First-principles data

*Si<sub>2</sub>H<sub>6</sub> + *Br → *SiH<sub>3</sub>SiH<sub>2</sub> + *HBr on tetragonal MoSi<sub>2</sub>(112), Si-terminated, with 6.5 Br/nm² preadsorbed, 1.24 nm² cell by optB88-vdW//rev-vdW-DF2 (remark: the same calculation in rev-vdW-DF2 missed its lab check on clean surfaces' barriers; the layer has a lower arrangement that the search missed; the barrier may be too high, as the path starts above the reactants' lowest state; the surface itself rearranges; the layer rearranges into a higher form than its reference, and a lower one may exist) -> TS energy shift, covered minus clean surface, gas-referenced 1.49 eV
a-InGaZnO (In:Ga:Zn = 1:4:1), O atom (bonded to 3 Ga; 3.16 Å from the defect) at interstitial H (charge -1; as a hydroxyl; nearest metals Ga at 2.3 Å, Ga at 2.5 Å, Ga at 2.5 Å, Ga at 2.6 Å and Ga at 2.7 Å) by LAK on r²SCAN geometries (remark: such values missed their lab check; a learned potential made the glass; it may ionize in a larger cell; metals trap two of the electrons, and in HSE06 such forms are almost never as stable as charge +1) -> C_Q(¹⁷O) 4.39 MHz
zinc blende gallium(III) arsenide in F-43m, antisite Ga on the As sublattice (GaAs), net spin 1 μB at charge -1 and 0 μB at charge -2 by DD-r²SCAN (remark: from an extrapolated curve; such barriers missed their lab check, and real ones can be far lower) -> classical barrier to hole trapping by the defect in charge state -2, from configuration-coordinate curves 0.71 eV
conversion of [Pt(OH)<sub>4</sub>(H<sub>2</sub>O)<sub>2</sub>] to [Pt(C<sub>2</sub>H<sub>3</sub>O<sub>2</sub>)(OH)<sub>3</sub>(H<sub>2</sub>O)<sub>2</sub>] in water with uptake of C<sub>2</sub>H<sub>4</sub>O<sub>2</sub> and release of H<sub>2</sub>O, ligand, in any protonation state: acetate by ωB97M-V/SMD//B3LYP-D4 with no outer waters (remark: not checked against measurements, and ωB97M-V/SMD's mean absolute error on binding constants is 9.3 log units) -> common logarithm of the reaction equilibrium constant at 25 °C 6.1, standard molar Gibbs energy of reaction at 25 °C -34.9 kJ mol⁻¹
YAG (Y3Al5O12) in Ia-3d, interstitial Ar by r2SCAN -> shortest Ar–O bond length, q = 0 2.32 Å
elementary step NH<sub>3</sub>(ads) + O(ads) → NH<sub>2</sub>(ads) + OH(ads) on η2-CuAl(001) (Al/Cu termination, axes b < c < a) by harmonic transition-state theory on RPBE//rev-vdW-DF2 -> log10 of the reverse rate constant in s⁻¹ at 300 °C, per site at unit coverages 10.7
surface step AlH<sub>3</sub>(N(CH<sub>3</sub>)<sub>3</sub>)* → AlH<sub>2</sub>(N(CH<sub>3</sub>)<sub>3</sub>)* + H* on the Al-terminated Ni<sub>2</sub>Al<sub>3</sub>(10-11) surface by optB88-vdW//rev-vdW-DF2 (remark: this method puts whole depositions too far uphill) -> energy of reaction with all species adsorbed separately 0.06 eV
a-InGaZnO (In:Ga:Zn = 3:2:1), Ga atom (bonded to 5 O; 3.89 Å from the defect) at an O vacancy holding one H (charge -1; as H on metal; the missing O was bonded to 1 In, 1 Ga and 1 Zn; nearest metals In at 1.9 Å, Ga at 2.0 Å, Zn at 2.4 Å, In at 2.5 Å and Ga at 3.0 Å) by LAK on r²SCAN geometries (remark: such values missed their lab check; a learned potential made the glass; it may ionize in a larger cell; metals trap two of the electrons, and in HSE06 such forms are almost never as stable as charge +1; includes a lasting rearrangement of the glass) -> ⁷¹Ga QCC (C_Q) -22.4 MHz